DFT results

amorphous InGaZnO4, In atom (bonded to 6 O; 3.00 Å from the defect) at interstitial H (charge -1; as H on metal; nearest metals Zn at 1.6 Å, In at 2.1 Å, Zn at 2.8 Å, In at 3.0 Å and Ga at 3.3 Å) / HSE06 on r2SCAN geometries (remark: such values missed their lab check, which had only other elements; a learned potential made the glass; usually not the lowest form at this charge) / QCC C_Q for In-115 -222 MHz